Calculated properties

crystal & space group & system & functional & remark & result \\
\hline
tetragonal Ag$_3$CuS$_2$ & I4$_1$/a & under biaxial strain of -0.8% in the (001) plane & hybrid DFT (HSE06) & doubtful & absorption index k at 589 nm 0.137 \\
tetragonal HfTaGe & P4/nmm & - & DFT (PBEsol) & doubtful: two programs disagree under PBEsol & absorption index k at 589 nm 2.945 \\
orthorhombic W$_4$IrPtNi$_2$Al$_8$ & Fmm2 & - & v2-sregTM & doubtful & absorption index k at 589 nm 3.338 \\
tetragonal Lu$_2$Ni$_4$InSi$_3$ & P$\bar{4}$m2 & - & DFT (r2SCAN) & doubtful & absorption index k at 589 nm 2.418 \\
orthorhombic Pb$_3$CdSe$_4$ & Amm2 & pressure: 3 GPa & rev-vdW-DF2 & doubtful & absorption index k at 589 nm 2.429 \\
tetragonal Hf$_6$Ga$_2$Ge & P4/mmm & - & DFT (r2SCAN) & doubtful: two programs disagree under PBEsol & absorption index k at 589 nm 3.463 \\
RuAgCo & Pmm2 & - & DFT (PBEsol) & doubtful: two programs disagree under PBEsol & absorption index k at 589 nm 4.986; absorption index k at 193 nm 1.909 \\
orthorhombic CuCd$_2$GaS$_4$ & Pmn2$_1$ & constrained to the CuCd$_2$GaSe$_4$ lattice & hybrid DFT (HSE06) & doubtful & absorption index k at 589 nm 0.328 \\
SnCdSSe & P2/m & - & mBJ & doubtful & absorption index k at 589 nm 1.480 \\
cubic LaSn$_2$TaO$_6$ & Fm$\bar{3}$m & - & DFT (PBEsol) & doubtful & absorption index k at 589 nm 0.213 \\
monoclinic Ca$_4$Al$_2$Ge$_2$AsP & Pm & constrained to the Sr$_4$Al$_2$Ge$_2$AsP lattice & DFT (PBEsol) & doubtful & absorption index k at 589 nm 2.369 \\
tetragonal ordered Cd$_{0.8}$Zn$_{0.2}$S & I$\bar{4}$m2 & under biaxial strain of -1.6% in the (001) plane & hybrid DFT (HSE06) & doubtful & absorption index k at 589 nm 0.002 \\
rhombohedral Nb$_2$RuCo$_3$ & R$\bar{3}$m & - & DFT (PBEsol) & doubtful: two programs disagree under PBEsol & absorption index k at 589 nm 4.390 \\
monoclinic ZrTi$_3$Co$_2$Pb$_2$ & Pm & - & DFT (r2SCAN) & doubtful: two programs disagree under PBEsol & absorption index k at 589 nm 3.054 \\
Hf4CdC2As & P-6m2 & - & DFT (r2SCAN) & doubtful: two programs disagree under PBEsol & absorption index k at 589 nm 2.353 \\
cubic KBaHgSb & F$\bar{4}$3m & - & N12-SX & doubtful & absorption index k at 589 nm 1.682 \\